1. InSbS3 (space group C2/m, no. 12): PBE+D3(BJ) mean electron effective mass 0.36 m_e
2. zinc iron oxide (ZnFeO2) (space group P4/mmm, no. 123): MACE-MPA-0 (machine-learned potential) lowest optical phonon at the zone centre (negative if imaginary) -290.7 cm⁻¹
3. ordered Sn0.5Ge0.5O, 2D slab: DFT (r2SCAN) electron affinity 2.4 eV
4. Sr2TiNbO6 (space group P4/mmm): DFT (r2SCAN) volume 13 Å³/atom
5. ordered Cd0.5Zn0.5ClBr (space group Cm, no. 8), +3% biaxial strain in the (100) plane, other dimensions held: r2SCAN+D3(BJ) mean electron effective mass 0.34 m_e
6. strontium lanthanum gallium oxide (SrLaGaO4) (space group I4mm, no. 107): PET-MAD-S 1.6 (machine-learned potential) volume 13 Å³/atom
7. Al2GeSiO7 (space group Cm, no. 8): MACE-MPA-0 (machine-learned potential) volume 11 Å³/atom
8. ordered Ga0.5Al0.5N (space group P3m1, no. 156), +4.5% biaxial strain in the (0001) plane, other dimensions held: DFT (PBEsol) mean electron effective mass 0.20 m_e
9. ordered W0.5Mo0.5O3 (space group P4mm, no. 99): DFT (PBEsol) (remark: without LO-TO splitting) highest zone-center phonon frequency 1009 cm-1
10. Sb2Se3, sheet, -2% biaxial strain in its plane: hybrid DFT (HSE06) electron affinity 4.2 eV
11. ordered Mg0.75Zn0.25O (space group R-3m, no. 166): DFT (PBE) (remark: without LO-TO splitting) highest zone-center phonon frequency 630 cm-1
12. ordered Cd0.75Zn0.25S (space group P-43m, no. 215): PET-MAD-S 1.6 (machine-learned potential) volume 24 Å³/atom